Calculated properties

Compound, Symmetry, Case, Functional, Result
orthorhombic In9Ir4Y11, Cmmm, 193Ir Mössbauer spectrum, DFT-r2SCAN, quadrupole splitting (Ir) 5.79 mm/s; field gradient Vzz (Ir) 36.4 ×10²¹ V/m²; field gradient's asymmetry (Ir) 0.44
triclinic C12H22CoN4O6, P-1, -, r²SCAN+rVV10, mean Bader charge (N) -1.33 e; mean Bader charge (H) 0.18 e; mean Bader charge (Co) 1.41 e; mean Bader charge (C) 0.64 e; mean Bader charge (O) -1.28 e